First-principles data

| crystal | case | method | remark | result |
|---|---|---|---|---|
| bare Al(111) | reaction Ti(NMe2)3* → Ti(NMe2)2* + NMe2* (further dissociation; following Ti(NMe2)4 → Ti(NMe2)3* + NMe2*; the grafted Ti is bonded to three Al of the surface), 1.10 nm² cell | transition-state theory on rev-vdW-DF2//r2SCAN+rVV10 | not checked against measurements; a structure isn't fully relaxed | log10 of the rate constant of crossing the barrier in s⁻¹ (100 °C) 3.1; log10 of the rate constant of crossing the barrier in s⁻¹ (200 °C) 5.1; log10 of the rate constant of crossing the barrier in s⁻¹ (300 °C) 6.4; log10 of the rate constant of crossing the barrier in s⁻¹ (400 °C) 7.3 |
| amorphous oxide with a metal composition of In:Ga:Zn = 1:2:1 | In atom (bonded to 5 O at 2.07 to 2.27 Å), non-defective cell, melt-quench realization 5 | r2SCAN with semicore states | such values missed their lab check, which had only other elements; a learned potential made the glass | quadrupole coupling C_Q of ¹¹⁵In 201 MHz |
| hydroxylated SnO₂(110) surface of rutile carrying 4.7 terminal plus 4.7 bridging OH per nm² | surface Sn atom (bonded to 5 O, and to O of the adsorbate; 1.9 Å below the adsorbate-free surface's top heavy atom) beside the adsorbed product of the step OH* + HCOOH → O2CH* + H2O, surface coverage 0.78 nm⁻² | r2SCAN ΔSCF on r2SCAN+rVV10 geometries | its lab check passed, but had no case like this; the product may have lower forms | core-level Sn 3d5/2 binding-energy shift (relative to the substrate's own line) 0.28 eV; initial-state part of the Sn 3d5/2 shift (relative to the substrate's own line) 0.14 eV; final-state (screening) part of the Sn 3d5/2 shift (relative to the substrate's own line) 0.14 eV |
| (001)-oriented polar orthorhombic Hf₀.₅Zr₀.₅O₂ (space group Pca2_1) between short-circuited oxygen-terminated RuO₂(100) electrodes | 10 cation planes thick, ordered alloy, rutile RuO2 strained to fit the film, abrupt single-domain model, polarization counted from cubic fluorite, at the interface that the polarization points away from | r2SCAN+rVV10 | not checked against measurements; the film reconstructed here | areal density of contacts from the film's Hf to the electrode's Ru 6.3 per nm²; shortest length of contacts from the film's Hf to the electrode's Ru 3.06 Å; mean length of contacts from the film's Hf to the electrode's Ru 3.21 Å |
| H₂O₂-mediated Ga–O bond scission in the Ga₂O₃ model cluster GaCl₂(H₂O)-OGa(OH)₂(H₂O) in water without cleavage of the etchant's O–O bond | pathway with the entering group first bound to the metal, at 1 M etchant with 3 more explicit waters | r2SCAN-D4/SMD//B3LYP-D4 | this method missed its lab check; the change with temperature is unreliable; the metal has fewer neighbors than in many solids, so may react far more easily than its film; the metal may hold too few waters; ωB97M-V's barriers on metals are below measured ones; forms with a further bridge, which can be much lower, were left out | log10 of the Eyring rate per bond in s⁻¹ (80 °C, 1 mol/L of etchant) 7.8 |
| stepped Cu(100) surface with a single Hf adatom at a close-packed step | - | transition-state theory on r2SCAN+rVV10 | this method missed its lab check on barriers; the adatom is metastable, as it's lower once it enters or rearranges the surface | rate per path of hopping along the step's foot (25 °C) 2.6e+06 s⁻¹; rate per path of hopping along the step's foot (100 °C) 3.9e+07 s⁻¹; rate per path of hopping along the step's foot (250 °C) 8.7e+08 s⁻¹; rate per path of hopping along the step's foot (400 °C) 4.8e+09 s⁻¹ |
| pristine anatase TiO₂(101) | surface Ti atom (bonded to 5 O, and to N of the adsorbate; 0.7 Å below the adsorbate-free surface's top heavy atom) beside the adsorbed product of the step Hf(NMe2)3* → Hf(NMe2)2* + NMe2* (earlier: Hf(NMe2)4 dissociates at its bond to NMe2), surface coverage 0.86 nm⁻² | r2SCAN ΔSCF on r2SCAN+rVV10 geometries | its lab check passed, but had no case like this; the product may have lower forms; less sure for a transition metal in a compound | initial-state part of the Ti 2p3/2 shift (relative to the substrate's own line) -0.44 eV |
| (101̄4)-oriented MnCl₂ surface | reaction Mn* + 2 Cl* + H2(g) → Mn vacancy + MnHCl(g) + HCl(g) at a top Mn atom (originally bonded to 5 Cl), 1.58 nm² surface cell | rev-vdW-DF2//r2SCAN+rVV10 | r2SCAN+rVV10 missed its lab check on which materials etch | overall reaction energy per atom removed 4.03 eV |
| Ga_Hf near the a-HfO₂/a-InGaZnO₄ interface | layer: amorphous HfO₂, distance from interface 2: 2.0 Å, bonded atoms: 6 O | HSE | one site in one model; a metastable level; this method missed its lab check | transition level above valence band of amorphous InGaZnO4 (0/-1) 1.00 eV; transition level below conduction band of amorphous InGaZnO4 (0/-1) 1.62 eV; transition level above valence band of amorphous HfO2 (0/-1) 0.52 eV; transition level below conduction band of amorphous HfO2 (0/-1) 5.03 eV |
| aqueous conversion of [Zr(C8H4O4)(OH)2(H2O)3] (capped octahedral, singlet, ligand bound by 2 carboxyl O) to [Zr(C8H5O4)(OH)3(H2O)2] (octahedral, singlet, ligand bound by 1 carboxyl O, protonated at carboxyl O) | balanced by liquid water; ligand, in any protonation state: phthalate | r2SCAN-D4/SMD//B3LYP-D4 with no outer waters | not checked against measurements | standard Gibbs energy change at 25 °C 4.4 kJ/mol |
| Al(N(CH3)2)2(CH3O) adsorbed on Al-terminated D023-ZrAl3(110) | - | RPBE//rev-vdW-DF2 | the same calculation in rev-vdW-DF2 missed its lab check on binding energies | harmonic free energy of adsorption at 10 Pa (200 °C) -0.04 eV; harmonic free energy of adsorption at 10 Pa (300 °C) 0.31 eV; harmonic free energy of adsorption at 10 Pa (400 °C) 0.66 eV |
| gas-phase ligand exchange between Co(acac)2 and SiH₂I₂ yielding Co(acac)I and SiH₂IOC(CH₃)(CHC(CH₃)(O)) | acac: acetylacetonate | PW6B95-D3(BJ)//ωB97X-D3(BJ) | not checked against measurements | transition-state enthalpy at 298 K (relative to the separated reactants, quartet path, step 2 of 2) 3.6 kJ/mol |
| aqueous conversion of [TiF(OH)3(H2O)2]⁻ (distorted octahedral, doublet) to [TiF(OH)3(H2O)]⁻ (trigonal bipyramidal, doublet) | water gained or lost referenced to the liquid | PBE0-D3(BJ)/SMD//B3LYP-D4 with no outer waters | not checked against measurements | standard Gibbs energy change at 25 °C -4.6 kJ/mol |
| bilayer of GaSe-type GaInS2 (S-Ga-In-S from the bottom) on GaSe in AbbA AbbA stacking | stacking order: bottom → top, anions: uppercase, in-plane lattices: strained to match | rev-vdW-DF2 | not checked against measurements; sensitive to the choice of valence shells | energy relative to AbbA BccB stacking 71.65 meV per unit cell; interlayer spacing between the facing atomic planes 3.803 Å |
| otherwise adsorbate-free Si₀.₅Ge₀.₅(001) 2×1 surface, epitaxially strained to Si (−2.0%) | reaction Ge2H5* → GeH2* + GeH3* (decomposition of an adsorbed fragment; the group's GeH3 moves to a surface Si atom that is three or more bonds from its site, and its Ge atom bonds to a surface Ge atom that is two bonds from its site) at the two atoms of one dimer (Si-Ge2H5 and Si-H), 2.36 nm² surface cell | HSE06-D3(BJ)//r2SCAN+rVV10 | r2SCAN+rVV10 missed its lab check on barriers; a bare dimer is flat rather than buckled in some state; a state with two lone dangling bonds may have a lower, spin-polarized form; one random arrangement of the alloy; other bonds change too; the forward barrier counts from a state in which a bond has already changed; the surface rearranged as it relaxed | activation barrier (from the start of the path) 1.59 eV; reverse barrier (from an intermediate) 0.59 eV |
| α-cristobalite SiO2(101) with 4.9 single silanols per nm² | band of the Si-O stretch of OH bonded to Si (mixed with the motion of the slab's own bonds; bend of OH bonded to Si; the higher in wavenumber of 2 such; 7 modes per cell) at the reacting site before the step Zr-O-H* + HfCl4 → Zr-O-HfCl3* + HCl (earlier: ZrCl4 binds at O-H and loses Cl as HCl, then H2O replaces the grafted group's Cl with OH, releasing HCl (three times)), 1.6 nm² cell | r2SCAN+rVV10 | such values missed their lab check in r2SCAN+rVV10 | harmonic wavenumber (intensity-weighted mean) 950 cm-1; harmonic wavenumber with D in place of H 925 cm-1 |